- Mo(110) with 3.6 Br per nm² on its terrace, etch step *MoBr2 + *Br → MoBr3(g) (the Mo is an adatom, and takes Br from the terrace), 1.12 nm² cell: r2SCAN+rVV10 (remark: not checked against measurements; other bonds change too; the open-shell product is less sure) E_rxn to the isolated products 6.35 eV, product desorption energy 5.93 eV, negative of the adsorption energy of the gaseous product in its most stable adsorbed form found 6.01 eV
- *CH3N(CH2)CH3 → *CH3N(CH)CH3 + *H over W(110): r2SCAN+rVV10//rev-vdW-DF2 (remark: not checked against measurements) ΔE_rxn (species adsorbed separately) -0.60 eV
- AlBrCl(ads) → AlBr(ads) + Cl(ads) on Al-terminated Al3Ta(110): optB88-vdW//rev-vdW-DF2 (remark: this method puts whole depositions too far uphill; the surface itself rearranges) ΔE_rxn (species adsorbed separately) 0.47 eV
- the reaction (CH3)2NNH2* → N(CH3)2* + NH2* on Rh(111) precovered with 6.0 N per nm², 1.01 nm² cell: r2SCAN+rVV10//rev-vdW-DF2 (remark: not checked against measurements; the layer has a lower arrangement that the search missed; the slab's lower magnetic state isn't used) ΔE_rxn (species adsorbed separately) -0.45 eV
- *CH3CHC → *CH2CHC + *H over Ni(111): optB88-vdW//rev-vdW-DF2 (remark: not checked against measurements) ΔE_rxn (species adsorbed separately) 0.22 eV
- hydrogenated amorphous silicon carbonitride (SiCN:H) with 21% H (modelled as Si46N32C26H28), reaction Si-C + NH3 → Si-NH2 + H-C of one molecule with one Si-C bond, at one 1.91 Å bond picked for a low product, with the attacked Si bonded to 2 N and 2 C, and the leaving C to 1 H and 3 Si at angles of 84°, 114° and 122° to the bond: r2SCAN+rVV10 (remark: this method missed its lab check on reaction energies; the glass is a bond-switching model; this glass's gap and easiest reactions may be those of defects) overall reaction energy from the free gas molecule and guest-free glass to the product (negative if downhill) -1.09 eV
- Cl-covered Ge(110), reaction SiH2(g) + Cl* → SiH2Cl* (insertion in a surface bond) at a surface Ge atom, 1.36 nm² cell: ωB97M-V//r2SCAN+rVV10 (remark: not checked against measurements; a structure isn't fully relaxed; includes the strain of a crowded layer) E(product) − E(separated reactants) -3.22 eV
- *CH3CH(CH3)N → *CH3C(CH3)N + *H over Cu(111): r2SCAN+rVV10//rev-vdW-DF2 (remark: not checked against measurements) ΔE_rxn (species adsorbed separately) -0.13 eV
- reaction Mo((CH3)3CN)2(N(CH3)2)N* → Mo((CH3)3CN)2N* + N(CH3)2* on Mo/N-terminated β-Mo2N(001): r2SCAN+rVV10//rev-vdW-DF2 (remark: this method puts whole depositions too far uphill; the program warned about an electronic state) ΔE_rxn (species adsorbed separately) 0.44 eV
- otherwise H-covered 4H-SiC(0001) with bilayer steps, reaction SiH2Cl* + H* → SiH2* + HCl(g) (elimination from an adsorbed fragment; the group's Cl leaves with the other site's H, and its Si atom bonds to that site) at an atom of a step's edge and a top atom bonded to it (C-SiH2Cl and Si-H), 2.62 nm² cell: ωB97M-V//r2SCAN+rVV10 (remark: not checked against measurements; the initial surface has a lower form) energy of reaction to the separated products 2.73 eV, ΔE(ads. products), pre-desorption reaction energy 2.55 eV
- LaF3(0001), ligand transfer F* + Al(CH3)3 → CH3* + AlF(CH3)2, which hands CH3 to a top La atom (originally bonded to 9 F), 1.33 nm² cell: rev-vdW-DF2//r2SCAN+rVV10 (remark: not checked against measurements; the ligand ends on another atom) energy change of reaction, separated reactants to products after desorption 0.86 eV, product desorption energy 0.93 eV
- N2O* dissociation to N2* and O* on the Ru(0001) surface with 1.9 preadsorbed EtCp ligands per nm², 1.59 nm² cell: optB88-vdW//rev-vdW-DF2 (remark: not checked against measurements) ΔE_rxn (species adsorbed separately) -2.65 eV
- splitting of Al(C2H5)I2* into AlI2* + C2H5* on the mixed aluminum/scandium-terminated Al3Sc(111) surface: optB88-vdW//rev-vdW-DF2 (remark: this method puts whole depositions too far uphill) ΔE_rxn (species adsorbed separately) 0.51 eV
- the reaction CHCCHCHC* → CCHCHC* + CH* on Al-terminated γ-TiAl(110): RPBE//rev-vdW-DF2 (remark: not checked against measurements) ΔE_rxn (species adsorbed separately) -0.43 eV
- native cobalt oxide, modelled as wurtzite CoO(0001) with 5.7 bridging OH/nm², reaction O-H* + hexyne → O-(hexyne·H)* (hexyne = 3-hexyne), 1.40 nm² cell: r2SCAN+rVV10 (remark: not checked against measurements) reaction energy with the products still adsorbed and the surface annealed, referenced to the separated reactants -1.93 eV
- H-covered Si(001)-2×1, strained by −1.5% in its plane, reaction H* + H* → H2(g) (recombinative desorption) at neighbouring atoms of two dimers in one row (Si-H and Si-H), 2.29 nm² cell: RPBE//r2SCAN+rVV10 (remark: not checked against measurements) energy of reaction to the separated products 2.11 eV, ΔE(ads. products), pre-desorption reaction energy 2.13 eV, desorption energy of the gaseous product -0.02 eV
- hydrogen transfer from adsorbed Mo(OH)Cl4 to the Si-terminated (10-11) surface of hexagonal MoSi2 to form adsorbed MoOCl4: rev-vdW-DF2 (remark: this method puts whole depositions too far uphill; the surface itself rearranges) ΔE_rxn (species adsorbed separately) -0.45 eV
- amorphous SiO2 with 4.1 Si-CH3 per nm², reaction MoOCl4 → MoOCl4* (with its Mo=O added across a bond of the surface's Si, which opens), 1.45 nm² cell: ωB97M-V//r2SCAN+rVV10 (remark: not checked against measurements; may include the release of crowding strain; one patch of a glass that a learned potential made; the slab may have a lower form) reaction energy from the separated reactants to the adsorbed products 0.44 eV
- Nb(110) with 4.9×10¹⁴ cm⁻² Cl adsorbed on the terrace, etch step *NbOCl + *Cl → NbOCl2(g) (the Nb is an adatom, and takes Cl from the terrace), 1.23 nm² cell: rev-vdW-DF2//r2SCAN+rVV10 (remark: not checked against measurements) reaction energy with the adsorbed products as the final state 0.43 eV, ΔE_reaction (product adsorbed, most stable form found) 0.24 eV
- CH2C* → CH2* + C* on Al-terminated θ-CuAl2(001): r2SCAN+rVV10//rev-vdW-DF2 (remark: not checked against measurements) ΔE_rxn (species adsorbed separately) -0.14 eV
- SiCl* + H* → HCl* + Si* on CoSi (100), mixed Co–Si terminated surface: rev-vdW-DF2 (remark: not checked against measurements) ΔE_rxn (species adsorbed separately) 0.96 eV
- splitting of Al(C2H5)2F* into Al(C2H5)F* + C2H5* on the mixed aluminum/nickel-terminated NiAl(110) surface: r2SCAN+rVV10//rev-vdW-DF2 (remark: this method puts whole depositions too far uphill) ΔE_rxn (species adsorbed separately) 0.06 eV
- the reaction Rh(CH2CHCH2)2* + H* → Rh(CH2CHCH2)* + CH3CHCH2* on Si-terminated MnP-type RhSi(011) (axes b < a < c): r2SCAN+rVV10//rev-vdW-DF2 (remark: this method puts whole depositions too far uphill) ΔE_rxn (species adsorbed separately) -0.41 eV
- the reaction CH3C(CH3)O* → CH3CCH3* + O* on Si-terminated C49-TiSi2(021) (axes a < c < b): optB88-vdW//rev-vdW-DF2 (remark: not checked against measurements; the surface itself rearranges) ΔE_rxn (species adsorbed separately) -0.61 eV